Simulation summary

LDA gives the (110) surface of PbBiO2Cl [Cmcm] (20.4 Å film) an ionization potential of 5.6 eV. r2SCAN+rVV10 gives ZnHgTe<sub>2</sub>(100) [Pmn2<sub>1</sub>] (8.9 Å film) an ionization potential of 5.3 eV. PBEsol gives a sheet of ZrSn2Se6 an ionization potential of 6.0 eV. r2SCAN gives a two-dimensional (2D) nanosheet of HfLi<sub>2</sub>Cl<sub>6</sub> an ionization potential of 8.5 eV. PBEsol gives the (010) surface of Ga3Al2NP4 [Cm] (3.7 Å film) an ionization potential of 5.9 eV. optB88-vdW predicts that the (010) surface of TlHClBr [Cm] (15.0 Å film) has an ionization potential of 6.0 eV. mTASK predicts that PbSe(11-20) [P6<sub>3</sub>/mmc] (8.4 Å film) has an ionization potential of 4.5 eV. PBEsol predicts that SnBe<sub>2</sub>GeP<sub>4</sub>(100) [I-4] (13.2 Å film) (remark: doubtful: the cells may differ in a second way, such as a distortion that only some of them made, so their differences needn't come from the stated change) has an ionization potential of 5.1 eV. PBEsol gives Sn<sub>2</sub>Te<sub>5</sub>(100) [C2/m] (17.5 Å film) an ionization potential of 4.4 eV. HISS predicts that MnYCsBr<sub>6</sub>(11-20) [P312] (10.5 Å film) has an ionization potential of 7.6 eV. r2SCAN+D3(BJ) predicts that a two-dimensional (2D) nanosheet of MoWS<sub>3</sub>Se [Cm] (1 layer) (remark: doubtful) has an ionization potential of 6.1 eV. MS1 gives the (010) surface of ScVO4 [P2/c] (10.4 Å film) an ionization potential of 7.8 eV. HLE17 predicts that SnSrS<sub>2</sub>(100) [Pmn2<sub>1</sub>] (4.1 Å film) has an ionization potential of 5.5 eV. HSE06 gives KBr<sub>3</sub>(110) [P-1] (10.9 Å film) an ionization potential of 7.2 eV. HSE06 predicts that the (001) surface of SnGe2 [Imma] (6.0 Å film, hydrogen-capped) has an ionization potential of 4.8 eV. TASK predicts that the (010) surface of SrTlO2Br [P21/m] (8.7 Å film) has an ionization potential of 5.8 eV. WC predicts that the (010) surface of Sn2GeSiO8 [Imm2] (9.7 Å film) has an ionization potential of 7.0 eV. HISS gives the (100) surface of Cs3AuGe4 [Pmmn] (17.8 Å film) an ionization potential of 2.8 eV. HSE06 gives the (10-10) surface of Cs2LaAgI6 [P-3m1] (14.5 Å film) an ionization potential of 5.7 eV. r2SCAN predicts that Tl<sub>5</sub>Br<sub>4</sub>I(110) [I4/mmm] (6.6 Å film) has an ionization potential of 5.4 eV. r2SCAN+rVV10 predicts that Co<sub>2</sub>CuAs<sub>2</sub>O<sub>8</sub>(001) [P-1] (6.2 Å film) has an ionization potential of 6.6 eV. PBEsol predicts that In<sub>4</sub>PAsSb<sub>2</sub>(11-20) [P3m1] (8.8 Å film) has an ionization potential of 4.9 eV. HSE12 gives a two-dimensional (2D) nanosheet of Sr<sub>2</sub>SeBr<sub>2</sub> [R-3m] (2 layers) an ionization potential of 7.6 eV. HSE06 predicts that SnMgN<sub>2</sub>(110) [I-42d] (8.5 Å film) has an ionization potential of 5.8 eV.